First-principles data

At the MACE-MPA-0 (machine-learned potential) level, Nb2VAu2 (space group I4/mmm) shows a lowest optical-branch frequency at the BZ center (negative for an imaginary mode) of 80.70 cm^-1.